tin telluride (Sn2Te5) (C2/m) | DFT (r2SCAN) | ρ: 6.46 g/cm³ | energy relative to competing phases: 51 meV/atom | cohesive energy per atom: 2.66 eV per atom | DOS(EF): 0.23 per eV per atom
BiInTe (Pnma) | DFT (r2SCAN) | ρ: 6.90 g/cm³ | energy relative to competing phases: -7 meV/atom | cohesive energy per atom: 2.64 eV per atom
titanium selenide (TiSe5) (Cmcm) | vdW-DF3-opt2 | ρ: 5.11 g/cm³ | energy relative to competing phases: -12 meV/atom | DOS(EF): 0.01 per eV per atom
hafnium tantalum boride (HfTaB2) (Pmmn), without spin polarization | DFT (r2SCAN) | ρ: 13.17 g/cm³ | cohesive energy per atom: 7.49 eV per atom | DOS(EF): 0.459 per eV per atom
Ni-Ir compound NiIr8 (I4/mmm) | DFT (r2SCAN) | ρ: 21.23 g/cm³ | energy relative to competing phases: 33 meV/atom | cohesive energy per atom: 6.82 eV per atom | DOS(EF): 1.06 per eV per atom
lithium iron arsenide (LiFeAs) (P4/nmm) | DFT (r2SCAN) | ρ: 4.84 g/cm³ | energy relative to competing phases: -11 meV/atom | cohesive energy per atom: 3.53 eV per atom | DOS(EF): 0.08 per eV per atom
titanium palladium gallium nitride (Ti6PdGaN2) (Amm2) | DFT (r2SCAN) | ρ: 5.99 g/cm³ | energy relative to competing phases: 19 meV/atom | cohesive energy per atom: 5.59 eV per atom | DOS(EF): 0.53 per eV per atom
scandium hafnium nitride (ScHf2N3) (P-3m1) | r²SCAN+rVV10 | ρ: 10.75 g/cm³ | energy relative to competing phases: 11 meV/atom | cohesive energy per atom: 7.45 eV per atom | DOS(EF): 0.24 per eV per atom
Hf35Ir (P-6m2), no spin | DFT (r2SCAN) | ρ: 13.49 g/cm³ | cohesive energy per atom: 6.39 eV per atom | DOS(EF): 0.752 per eV per atom
titanium chromium carbide (TiCrC2) (P63/mmc) | DFT (r2SCAN) | ρ: 5.65 g/cm³ | energy relative to competing phases: 60 meV/atom | cohesive energy per atom: 6.27 eV per atom | DOS(EF): 0.08 per eV per atom
In8Ru(PF6)7F6 (P-1) | DFT (r2SCAN) | ρ: 3.71 g/cm³ | energy relative to competing phases: 143 meV/atom | cohesive energy per atom: 3.98 eV per atom
barium lanthanum oxide (BaLa2O2) (I4/mmm) | DFT (r2SCAN) | ρ: 4.37 g/cm³ | energy relative to competing phases: 28 meV/atom | cohesive energy per atom: 5.54 eV per atom | DOS(EF): 0.48 per eV per atom
In36RuTe17Se18 (Cm) | r²SCAN+rVV10 | ρ: 5.68 g/cm³ | energy relative to competing phases: 65 meV/atom | cohesive energy per atom: 3.16 eV per atom | DOS(EF): 0.00 per eV per atom
scandium indium sulfide (Sc3InS6) (C2/c) | DFT (r2SCAN) | ρ: 3.35 g/cm³ | energy relative to competing phases: 44 meV/atom | cohesive energy per atom: 5.00 eV per atom
manganese rhodium telluride (MnRh2Te4) (C2/m) | r²SCAN+rVV10 | ρ: 7.60 g/cm³ | energy relative to competing phases: 104 meV/atom | cohesive energy per atom: 3.97 eV per atom | DOS(EF): 0.42 per eV per atom
Y-Mn-Ir compound YMnIr (Imma) | r²SCAN+rVV10 | ρ: 10.49 g/cm³ | energy relative to competing phases: -29 meV/atom | cohesive energy per atom: 5.80 eV per atom | DOS(EF): 0.64 per eV per atom
CdSnGeAsP (P1) | r²SCAN+rVV10 | ρ: 5.28 g/cm³ | energy relative to competing phases: 38 meV/atom | cohesive energy per atom: 3.19 eV per atom
HoCuAl (P-62m) | DFT (r2SCAN) | ρ: 7.61 g/cm³ | energy relative to competing phases: -56 meV/atom | DOS(EF): 0.59 per eV per atom
zirconium nitride (Zr6N5) (C2/m) | DFT (r2SCAN) | ρ: 7.08 g/cm³ | energy relative to competing phases: 6 meV/atom | cohesive energy per atom: 7.07 eV per atom | DOS(EF): 0.40 per eV per atom
Er-Pd-In compound ErPdIn (P-62m) | r²SCAN+rVV10 | ρ: 10.30 g/cm³ | energy relative to competing phases: -31 meV/atom | DOS(EF): 0.70 per eV per atom
Mg2Ir5SiB2 (P4/mbm) | DFT (PBEsol) | ρ: 14.05 g/cm³ | energy relative to competing phases: -93 meV/atom | DOS(EF): 0.12 per eV per atom
cobalt nickel silicide (CoNiSi4) (Fd-3m) | DFT (r2SCAN) | ρ: 5.05 g/cm³ | energy relative to competing phases: -10 meV/atom | cohesive energy per atom: 5.09 eV per atom | DOS(EF): 0.18 per eV per atom
Sc12Cu5Sn (Immm) | DFT (r2SCAN) | ρ: 4.38 g/cm³ | energy relative to competing phases: 27 meV/atom | cohesive energy per atom: 4.20 eV per atom | DOS(EF): 0.62 per eV per atom
cesium silver mercury bromide (Cs2AgHg2Br8) (C2/m) | r²SCAN+rVV10 | ρ: 5.38 g/cm³ | energy relative to competing phases: 17 meV/atom | cohesive energy per atom: 2.36 eV per atom
Pd-Cu compound Pd2Cu5 (Cmmm) | r²SCAN+rVV10 | ρ: 10.18 g/cm³ | energy relative to competing phases: 2 meV/atom | cohesive energy per atom: 4.32 eV per atom | DOS(EF): 0.33 per eV per atom
bismuth scandium telluride (BiSc3Te2) (R-3m) | r²SCAN+rVV10 | ρ: 6.40 g/cm³ | energy relative to competing phases: 4 meV/atom | cohesive energy per atom: 4.57 eV per atom | DOS(EF): 0.45 per eV per atom
Sm2OSe2 (P21/c) | r²SCAN+rVV10 | ρ: 7.11 g/cm³ | energy relative to competing phases: 10 meV/atom
yttrium uranium oxide (Y3U2O10) (C2/m) | DFT (r2SCAN) | ρ: 7.95 g/cm³ | energy relative to competing phases: 2 meV/atom | cohesive energy per atom: 7.20 eV per atom
FeAl15Ge16O48 (P312) | DFT (r2SCAN) | ρ: 4.23 g/cm³ | energy relative to competing phases: 27 meV/atom | cohesive energy per atom: 5.62 eV per atom
potassium amidozincate (K2Zn(NH2)4) (P21/c) | DFT (r2SCAN) | ρ: 2.13 g/cm³ | energy relative to competing phases: -18 meV/atom | cohesive energy per atom: 3.14 eV per atom [measured: K2Zn(NH2)4 (P-1): density = 1.98 g/cm³ (single crystal, measured density)]
Zr36B (P-3m1), no spin | DFT (r2SCAN) | ρ: 6.38 g/cm³ | cohesive energy per atom: 5.71 eV per atom | DOS(EF): 0.742 per eV per atom
digallium pentatelluride (Ga2Te5) (I4/m) | DFT (r2SCAN) | ρ: 5.60 g/cm³ | energy relative to competing phases: -12 meV/atom | cohesive energy per atom: 2.73 eV per atom [measured: density = 5.85 g/cm³ (tetragonal)]